Simulation summary

chalcopyrite copper aluminum selenide in I-42d (temperature: 300, mass of: Al, mass: 69.7) was studied in Boltzmann equation in r²SCAN, with Al's mass set to 69.7, where its relative coherence contribution to the lattice thermal conductivity at 300 K (BTE, r2SCAN, one element's mass changed) equals 1.66 %, its 4-phonon to total scattering rate ratio τ_4ph⁻¹/τ_tot⁻¹ for heat-carrying modes with one element's mass rescaled (phonon BTE, r2SCAN, 300 K) equals 16.7 %, its phonon mean free path at 50% cumulative lattice thermal conductivity at 300 K (BTE, r2SCAN, one element's mass changed) equals 268.3 nm, its r2SCAN phonon thermal conductivity in the a direction at 300 K from Boltzmann transport theory with one element's mass artificially altered equals 6.80 W/m·K, its κ_l,b (300 K, BTE, r2SCAN, mass substitution on one element) equals 6.80 W/m·K and its κ_ph ∥ c (300 K, phonon BTE, DFT-r2SCAN, modified mass for one element) equals 7.67 W/m·K.
Within r²SCAN+U, Ra2Cu3O5 in Cmmm is found to have a magnetic moment of 0.0 Bohr magnetons per atom.
Within r²SCAN+D4, wurtzite gallium mononitride in P6_3mc is found to have a formation energy per atom of -0.7 eV per atom. When it is measured, the formation enthalpy is -0.817 eV/atom (standard heat of formation extracted from N2 equilibrium pressure curve, equilibrium N2 pressure).
Y12Co6Bi in Im-3 was studied in DFT-r2SCAN, where its G-modulus equals 31 GPa and its Young modulus equals 79 GPa.